Q: What does HISS+SOC give for a (100) slab of BiAlO4 (Cmmm) (film 6.5 angstroms in thickness)?
A: The theoretical minimum direct energy gap is 1.155 eV.

Task: estimate the r2SCAN result for a (110) slab of NiPt5Co4 (P4/mmm) (film 5.7 angstroms in thickness).
Answer: magnetic moment 1.19 μB/atom

Q: What does PBE0 give for an arsenic dopant on a selenium site (As_{Se}) (site 2 of 2) in Se2S (P21) (site fraction 1/24) (remark: doubtful)?
A: The theoretical widest DOS gap near the Fermi level E_F is 1.934 eV.

Q: What does optB86b-vdW give for In substituting for V in VIr3 (Pm-3m) (1 in 8) (remark: doubtful: it includes the strain energy of another functional's geometry)?
A: The energy of substitution is 1.85 eV.

Q: What does HSE06 give for a (10-11) slab of A-type yttrium oxide (film 11.1 angstroms in thickness)?
A: The avg. NN distance r_NN is 2.139 angstrom, the film thickness measured between the outermost atomic centers is 10.35 angstrom and the smallest interatomic separation is 2.034 angstrom.

Q: What does vdW-DF3-opt2 give for a (101) slab of Al2Cu4Y (I4/mmm) (film 7.9 angstroms in thickness) (remark: doubtful)?
A: The electronic density of states near the Fermi level (within about 0.2 eV) is 0.359 states/eV per atom.

Q: What does r2SCAN give for a (110) slab of Al2NiNb (P4/mmm) (film 4.0 angstroms in thickness)?
A: The workfunction is 4.40 eV.

Task: estimate the HSEsol result for a thin (100)-oriented layer of Zn4Pt2Ba (thickness: approx. 8 Å, indexing: ordered cell, substitution: Mg for outermost Zn).
Answer: workfunction 3.48 eV

Task: estimate the HSE06 result for Cs2K4I5Br (Amm2).
Answer: theoretical energy band gap 4.78 eV

Task: estimate the HISS result for a thin (010)-oriented layer of NbTa2Sc3C6 (~14 Å thick ({11-20} of the parent hexagonal lattice), outermost Sc replaced by Y).
Answer: theoretical energy band gap 0.00 eV

Task: estimate the B1WC result for a nitrogen dopant on an oxygen site (N_{O}) (site 3 of 3) in ZrY2O5 (C2/c) (site fraction 1/20).
Answer: theoretical electronic gap between occupied and empty levels 2.504 eV, net spin magnetisation per cell 1 μB and maximum site-projected spin moment 0.542 μB

Task: estimate the r²SCAN+D3(BJ) result for a (10-11) slab of Cu6Pt (R-3m) (film 6.9 angstroms in thickness).
Answer: surface energy γ 2.26 J m-2

Task: estimate the RS-DDH result for a nitrogen dopant on an oxygen site (N_{O}) in Sn2OF5 (C2/m) (site fraction 1/4).
Answer: net spin magnetisation per cell 1 μB

Task: estimate the r²SCAN+D3(BJ) result for a 2D slab of antimony trisulfide (P-1) (2 layers thick).
Answer: CBM depth below vacuum 3.31 eV

Task: estimate the r2SCAN result for a (100) slab of PtLaGe3 (I4mm) (film 6.7 angstroms in thickness).
Answer: workfunction 4.02 eV

Task: estimate the rev-vdW-DF2 result for a 2D slab of AgSeO3 (P-1) (number of layers: 1).
Answer: CBM depth below vacuum 6.18 eV

Q: What does rVV10 give for Te2Se (R3m)?
A: The formation energy per atom is 0.05 eV atom⁻¹.

Task: estimate the HSE06+D3(BJ) result for a 2D slab of sodium hexachlorozirconate (R-3) (3 layers thick).
Answer: CBM depth below vacuum 3.94 eV

Q: What does PET-OMAD-S (machine-learned potential) give for a nitrogen dopant on a boron site (N_{B}) (next to 1 B and 2 C) in YB2C (Pbam) (site fraction 1/16)?
A: The energy of substitution is 1.13 eV.

Task: estimate the TM result for a neutral selenium-site vacancy (V_{Se}) (site 1 of 3) in Pb5SSe3Te (Cm) (30-atom supercell, referenced to the pure elements) (remark: doubtful: it includes the strain energy of another functional's geometry).
Answer: formation enthalpy 2.39 eV

Task: estimate the N12-SX result for a 2D slab of BiSbS3 (C2/m) (number of layers: 1).
Answer: theoretical minimum direct energy gap 2.154 eV

Task: estimate the PBEsol result for a (100) slab of Al3Ga2As3Sb2 (I-4m2) (film 8.3 angstroms in thickness).
Answer: theoretical minimum direct energy gap 0.885 eV

Q: What does HSE06 give for a neutral oxygen-site vacancy (V_{O}) in RbGeO6I (P312) (27-atom supercell, referenced to the pure elements) (remark: doubtful: it includes the strain energy of another functional's geometry)?
A: The formation enthalpy is 1.45 eV.

Task: estimate the r2SCAN result for SrLaNiO4 (Cmcm).
Answer: formation energy per atom -2.68 eV atom⁻¹

Q: What does OFR2 give for NaCl-type gadolinium phosphide?
A: The electronic density of states near the Fermi level (within about 0.2 eV) is 0.089 states/eV per atom, the electron spin polarization in an energy window around E_F is 45.29 % and the maximum site-projected spin moment is 6.666 μB.

Q: What does PBEsol give for ordered In2S1.5Se1.5 (C2)?
A: The electronic density of states near the Fermi level (within about 0.2 eV) is 0.124 states/eV per atom, the G_H is 19.82 GPa, the E_VRH is 54.39 GPa, the Hill-averaged Poisson ratio is 0.372, the polycrystalline longitudinal sound velocity is 4.184 km/s and the isotropic aggregate V_S is 1.889 km/s.

Q: What does r2SCAN give for a (10-10) slab of Al4AgLaGe2 (R-3m) (film 3.7 angstroms in thickness)?
A: The electronic density of states near the Fermi level (within about 0.2 eV) is 0.603 states/eV per atom.

Q: What does PBEsol give for a thin (11-20)-oriented layer of RuMoGe (≈8-Å-thick layer, indices in the ordered crystal's lattice basis)?
A: The electronic density of states near the Fermi level (within about 0.2 eV) is 0.893 states/eV per atom.

Q: What does PBEsol give for a (110) slab of Ni3Ir (P4/mmm) (film 7.3 angstroms in thickness)?
A: The workfunction is 5.25 eV.

Task: estimate the HISS+SOC result for a (010) slab of TlNa4I5 (Immm) (film 9.9 angstroms in thickness).
Answer: ionization energy 6.22 eV

Q: What does r2SCAN give for Y8Al (I4/mmm)?
A: The lattice parameter a is 10.78 angstrom, the unit-cell parameter c is 4.782 angstrom, the ρ_calc is 4.412 g/cm^3, the avg. NN distance r_NN is 3.429 angstrom and the smallest interatomic separation is 3.383 angstrom.

Task: estimate the PBEsol result for a thin (110)-oriented layer of In2Te (film thickness ~12 Å).
Answer: workfunction 4.22 eV